Computed values

## amorphous Ga-Zn oxide (Ga:Zn = 1:1), Zn atom (bonded to 4 O; 3.96 Å from the defect) (the higher in coupling of 2 such) at an O vacancy holding one H (charge +1; as H on metal; the missing O was bonded to 3 Ga; nearest metals Ga at 1.9 Å, Ga at 2.4 Å, Ga at 2.8 Å, Zn at 2.9 Å and Zn at 3.4 Å)
HSE06 on r2SCAN geometries results
remark: such values missed their lab check; a learned potential made the glass; the sign means little, as η is near 1
⁶⁷Zn quadrupole coupling constant (C_Q): -13.4 MHz

## amorphous Ga-Zn oxide (Ga:Zn = 1:5), Zn atom (bonded to 4 O at 1.92 to 2.01 Å), defect-free, quenched sample 4
r2SCAN with semicore states results
remark: such values missed their lab check; a learned potential made the glass; the sign means little, as η is near 1
⁶⁷Zn quadrupole coupling constant (C_Q): -11.4 MHz

## amorphous 1:3:6 indium-gallium-zinc oxide, Zn atom (bonded to 4 O; 2.42 Å from the defect) at interstitial H (charge +1; as a hydroxyl; nearest metals Zn at 2.4 Å, Zn at 2.4 Å, Zn at 2.5 Å, In at 2.8 Å and Ga at 2.8 Å)
DFT-r2SCAN results
remark: such values missed their lab check; a learned potential made the glass; includes a lasting rearrangement of the glass
⁶⁷Zn quadrupole coupling constant (C_Q): 11.2 MHz
quadrupole asymmetry parameter η: 0.68

## amorphous InGaZnO4 quenched at 3 K/ps, Zn atom (bonded to 5 O; to 4 O without the defect; 3.88 Å from the defect) at an O vacancy (charge 0; the missing O was bonded to 1 In, 1 Ga and 1 Zn; nearest metals Zn at 1.5 Å, In at 1.6 Å, Ga at 2.6 Å, Ga at 3.3 Å and In at 3.7 Å)
HSE06 on r2SCAN geometries results
remark: such values missed their lab check; a learned potential made the glass
⁶⁷Zn quadrupole coupling constant (C_Q): 9.6 MHz

## amorphous Ga-Zn-O with Ga:Zn = 1:2, Zn atom (bonded to 4 O; 3.02 Å from the defect) at interstitial H (charge +1; as a hydroxyl; nearest metals Zn at 2.2 Å, Ga at 2.5 Å, Zn at 2.5 Å, Zn at 2.9 Å and Ga at 3.0 Å)
DFT-r2SCAN results
remark: such values missed their lab check; a learned potential made the glass
⁶⁷Zn quadrupole coupling constant (C_Q): -19.1 MHz
quadrupole asymmetry parameter η: 0.56

## amorphous In-Zn-O with In:Zn = 2:1, Zn atom (with a share of the trapped electrons; neighbours O at 1.89, 1.90 and 2.01 Å; nearest metal In at 2.73 Å; 2.32 Å from the defect) at interstitial H (charge -1; as a hydroxyl; nearest metals Zn at 2.3 Å, Zn at 2.4 Å, Zn at 2.7 Å, In at 2.7 Å and In at 3.0 Å)
LAK on r2SCAN geometries results
remark: such values missed their lab check; a learned potential made the glass; it may ionize in a larger cell; metals trap two of the electrons, and in HSE06 such forms are almost never as stable as charge +1
⁶⁷Zn quadrupole coupling constant (C_Q): -30.0 MHz
quadrupole asymmetry parameter η: 0.83

## amorphous In-Zn-O with In:Zn = 1:2, Zn atom (neighbours O at 1.98, 2.00 and 2.02 Å; H at 1.62 Å; nearest metal Zn at 2.80 Å; 1.62 Å from the defect) at an O vacancy holding two H (charge 0; as two H on metals; the missing O was bonded to 1 In and 3 Zn; nearest metals Zn at 1.8 Å, In at 1.8 Å, Zn at 2.2 Å, Zn at 2.7 Å and In at 3.2 Å)
DFT-r2SCAN results
remark: such values missed their lab check; a learned potential made the glass
⁶⁷Zn quadrupole coupling constant (C_Q): 29.1 MHz
quadrupole asymmetry parameter η: 0.52

## amorphous In-Zn-O with In:Zn = 1:5, Zn atom (bonded to 4 O; 3.81 Å from the defect) at an O vacancy holding two H (charge +2; as one H on metal and a hydroxyl; the missing O was bonded to 2 In and 2 Zn; nearest metals Zn at 1.8 Å, In at 2.4 Å, In at 2.4 Å, Zn at 2.8 Å and Zn at 3.6 Å)
DFT-r2SCAN results
remark: such values missed their lab check; a learned potential made the glass
⁶⁷Zn quadrupole coupling constant (C_Q): 17.0 MHz
quadrupole asymmetry parameter η: 0.14

## amorphous Ga-Zn-O with Ga:Zn = 5:1, Zn atom (bonded to 3 O; 2.86 Å from the defect) at interstitial H (charge -1; as H on metal; nearest metals Ga at 1.6 Å, Ga at 2.6 Å, Ga at 2.7 Å, Ga at 2.8 Å and Zn at 2.9 Å)
DFT-r2SCAN results
remark: such values missed their lab check; a learned potential made the glass; usually not the lowest form at this charge
⁶⁷Zn quadrupole coupling constant (C_Q): 52.0 MHz
quadrupole asymmetry parameter η: 0.43

## amorphous In-Ga-Zn oxide (In:Ga:Zn = 2:1:3), Zn atom (bonded to 4 O; 2.98 Å from the defect) at interstitial H (charge -1; as a hydroxyl; nearest metals Zn at 2.5 Å, Ga at 2.7 Å, Zn at 2.7 Å, In at 2.9 Å and In at 2.9 Å)
DFT-r2SCAN results
remark: such values missed their lab check; a learned potential made the glass; it may ionize in a larger cell; metals trap two of the electrons, and in HSE06 such forms are almost never as stable as charge +1; includes a lasting rearrangement of the glass
⁶⁷Zn quadrupole coupling constant (C_Q): 33.0 MHz
quadrupole asymmetry parameter η: 0.84

## amorphous In-Zn-O with In:Zn = 1:3, Zn atom (bonded to 5 O; 3.37 Å from the defect) at an O vacancy holding one H (charge -1; as H on metal; the missing O was bonded to 3 In and 1 Zn; nearest metals In at 1.6 Å, In at 2.0 Å, Zn at 2.3 Å, In at 2.7 Å and In at 3.6 Å)
DFT-r2SCAN results
remark: such values missed their lab check; a learned potential made the glass; it may ionize in a larger cell; metals trap two of the electrons, and in HSE06 such forms are almost never as stable as charge +1
⁶⁷Zn quadrupole coupling constant (C_Q): 22.0 MHz
quadrupole asymmetry parameter η: 0.29

## amorphous 2:1:2 indium-gallium-zinc oxide, Zn atom (bonded to 4 O; 2.61 Å from the defect) at an O vacancy holding one H (charge +1; as H on metal; the missing O was bonded to 2 In and 1 Zn; nearest metals In at 2.1 Å, Zn at 2.5 Å, Zn at 2.6 Å, In at 2.7 Å and Zn at 3.2 Å)
HSE06 on r2SCAN geometries results
remark: such values missed their lab check; a learned potential made the glass
⁶⁷Zn quadrupole coupling constant (C_Q): -18.4 MHz

## amorphous In-Ga-Zn oxide (In:Ga:Zn = 1:2:1), Zn atom (bonded to 4 O at 1.91 to 2.03 Å), defect-free, quenched sample 6
LAK on r2SCAN geometries results
remark: such values missed their lab check; a learned potential made the glass
⁶⁷Zn quadrupole coupling constant (C_Q): 14.2 MHz

## amorphous 1:4:1 indium-gallium-zinc oxide, Zn atom (bonded to 5 O at 1.91 to 2.29 Å), defect-free, quenched sample 3
LAK on r2SCAN geometries results
remark: such values missed their lab check; a learned potential made the glass
⁶⁷Zn quadrupole coupling constant (C_Q): 17.0 MHz

## amorphous 1:1:2 indium-gallium-zinc oxide, Zn atom (bonded to 4 O; 3.40 Å from the defect) at an O vacancy with one H 3.4 Å away (charge -1; as H on metal; the missing O was bonded to 1 Ga and 3 Zn; the metals nearest to the vacant site are Zn at 1.5 Å, Ga at 1.6 Å, Zn at 2.8 Å, Zn at 3.3 Å and Zn at 3.4 Å)
LAK on r2SCAN geometries results
remark: such values missed their lab check; a learned potential made the glass; metals trap two of the electrons, and in HSE06 such forms are almost never as stable as charge +1
⁶⁷Zn quadrupole coupling constant (C_Q): 35.0 MHz

## amorphous Ga-Zn oxide (Ga:Zn = 2:1), Zn atom (bonded to 4 O; 3.83 Å from the defect) at interstitial H (charge -1; as H on metal; nearest metals Zn at 1.7 Å, Ga at 1.7 Å, Ga at 2.8 Å, Ga at 3.0 Å and Ga at 3.4 Å)
HSE06 on r2SCAN geometries results
remark: such values missed their lab check; a learned potential made the glass; usually not the lowest form at this charge
⁶⁷Zn quadrupole coupling constant (C_Q): 15.9 MHz

## amorphous 4:2:3 indium-gallium-zinc oxide, Zn atom (bonded to 4 O; to 5 O without the defect; 1.92 Å from the defect) at an O vacancy (charge 0; the missing O was bonded to 1 In, 1 Ga and 1 Zn; nearest metals Ga at 1.7 Å, Zn at 1.9 Å, In at 2.4 Å, Zn at 3.0 Å and Zn at 3.5 Å)
LAK on r2SCAN geometries results
remark: such values missed their lab check; a learned potential made the glass
⁶⁷Zn quadrupole coupling constant (C_Q): 14.6 MHz